Compound, Space group, Case, Method, Remark, Result, experiment
TiSiO4, "Cmmm, orthorhombic", -, PBEsol, doubtful, average ε_∞ 5.714; polarization-averaged long-wavelength refractive index 2.390, -
SrRuO3, P21/m, -, PBEsol, doubtful, average ε_∞ 8.973; polarization-averaged long-wavelength refractive index 2.995, -
SnNaCl3, "Pm, monoclinic", -, PBEsol, -, average ε_∞ 3.174; polarization-averaged long-wavelength refractive index 1.782; lowest q = 0 optical phonon frequency ν_opt (minus sign if imaginary) 45.48 cm⁻¹, -
rhombohedral perovskite NbKO3, -, "(10-10) biaxial strain, ε = +1%", LDA, -, average ε_∞ 5.423; polarization-averaged long-wavelength refractive index 2.329, "unstrained NbKO3 (Amm2): electronic permittivity = 4.69, refractive index = 2.3"
CdAgCsS2, "I-4m2, tetragonal", -, PBEsol, doubtful, average ε_∞ 5.954; polarization-averaged long-wavelength refractive index 2.440, -
AlP, "F-43m, cubic", fixed AlAs cell, PBEsol+D3(BJ), -, average ε_∞ 8.666; polarization-averaged long-wavelength refractive index 2.944; Δn (n_e − n_o) 0.000, "unstrained AlP (F-43m): electronic permittivity = 7.5 (300 K); unstrained AlP (zincblende, F-43m): refractive index = 3 (298 K)"
Na4SO5, "I4, tetragonal", -, EV93, -, average ε_∞ 2.526; polarization-averaged long-wavelength refractive index 1.589; Δn (n_e − n_o) -0.097, -
NaIn2Br3, Immm, -, PBEsol, -, average ε_∞ 5.488; polarization-averaged long-wavelength refractive index 2.343, -
double perovskite ZnUBa2O6, -, -, r²SCAN, -, average ε_∞ 4.512; polarization-averaged long-wavelength refractive index 2.124; Δn (n_e − n_o) 0.000, -
IrAsTe, "Pca2_1, orthorhombic", -, PBEsol, doubtful, average ε_∞ 19.25; polarization-averaged long-wavelength refractive index 4.388, -
YSc4InN6, P3m1, -, PBEsol, doubtful, average ε_∞ 10.91; polarization-averaged long-wavelength refractive index 3.303, -
C6Br4F8N2O6, "P-1, triclinic", -, r²SCAN, -, average ε_∞ 2.333; polarization-averaged long-wavelength refractive index 1.527, -
ZnPb3S4, "P-43m, cubic", -, HLE16, -, average ε_∞ 5.108; polarization-averaged long-wavelength refractive index 2.260; Δn (n_e − n_o) 0.000, -
C5RuSe5, "C2/c, monoclinic", -, r²SCAN, -, average ε_∞ 5.346; polarization-averaged long-wavelength refractive index 2.312, -
Zn3Mg3Se4Te2, "P3m1, trigonal", -, EV93, -, average ε_∞ 5.678; polarization-averaged long-wavelength refractive index 2.383, -
Pb4CdZnSr4O2S12, "P-4, tetragonal", -, PBEsol, doubtful, average ε_∞ 7.074; polarization-averaged long-wavelength refractive index 2.660, -
Bi2Yb4O, "I4/mmm, tetragonal", -, PBEsol, doubtful, average ε_∞ 17.88; polarization-averaged long-wavelength refractive index 4.229, -
InNaSe2, "R-3m, rhombohedral", -, PBEsol, doubtful, average ε_∞ 7.552; polarization-averaged long-wavelength refractive index 2.748, -
elpasolite YNaCs2Br6, "Fm-3m, cubic", "(001) biaxial strain, ε = +1.6%", PBEsol, -, average ε_∞ 3.127; polarization-averaged long-wavelength refractive index 1.768; Δn (n_e − n_o) 0.001, -
PbHg3S4, P-43m, -, BLYP, doubtful, average ε_∞ 8.986; polarization-averaged long-wavelength refractive index 2.998, -
Zn2Mg2Se3Te, "P3m1, trigonal", -, PBEsol, doubtful, average ε_∞ 6.425; polarization-averaged long-wavelength refractive index 2.535, -
Cd3ZnSe4, P-43m, on the lattice of Cd3ZnS4, PBEsol, doubtful, average ε_∞ 7.681; polarization-averaged long-wavelength refractive index 2.771, -
CsMg4SbBi2, "P4/mmm, tetragonal", -, PBEsol, doubtful, average ε_∞ 10.76; polarization-averaged long-wavelength refractive index 3.279, -
NbSc2LiO6, "P2_1/c, monoclinic", -, PBEsol, -, average ε_∞ 5.061; polarization-averaged long-wavelength refractive index 2.250, -